First-principles data

formula, symmetry, system, functional, result
Al2GaMn, "I4/mmm, tetragonal", -, LDA, magnetic moment 0.46 μB/atom
SbSe, "P-3m1, trigonal", in the SbS lattice, rVV10, theoretical band gap 0.00 eV
PbBi2SnO6, R3, -, HSE06, volume 16.2 Å³/atom
Zn4SnSe5, "Imm2, orthorhombic", "(001) biaxial strain, ε = -0.5%", DD-RSH-CAM, theoretical band gap 1.54 eV